Simulation summary

a-InGaZnO₄ model prepared by cooling at 3 K/ps, In atom (bonded to 6 O at 2.09 to 2.34 Å), melt-quench model no. 5, without defects; HSE06 on r2SCAN geometries (remark: such values missed their lab check, which had only other elements; a learned potential made the glass; the sign means little, as η is near 1); C_Q(¹¹⁵In): -114 MHz